{"formula": "Si(110)–Ti interface", "xc": "r²SCAN with HSE06 band edges", "electron barrier [eV]": 0.204, "hole barrier [eV]": 0.915, "measured": "Ti on Si: Schottky barrier for electrons 0.5 eV (n-type Si), Schottky barrier for holes 0.61 eV (p-type)"}